At the GW (G0W0 from r2SCAN) level, TaRb$_2$SBr$_5$ [I4mm] shows a calculated lowest direct band-gap energy E$_{dir}$ of 3.963 eV.

According to GGA-PBEsol, Y4PdAu2Zn [R-3m] (on the lattice of Y4PdCu2Zn) has an average DOS within approximately ±0.2 eV of the Fermi level of 0.605 states/eV per atom, a G$_{VRH}$ of 38.69 GPa, a Young's modulus (Voigt–Reuss–Hill average) of 104.2 GPa, a c$_{11}$ of 168.8 GPa, a c$_{12}$ of 90.15 GPa and a c$_{13}$ of 79.98 GPa.

According to HSE, CuNi$_6$Fe [P4/mmm] (remark: doubtful) has a formation energy of -0.12 eV per atom.

According to MACE-MPA-0 (machine-learned potential), Co$_3$Ir [Imm2] has an atomic volume of 12.0 A^3/atom.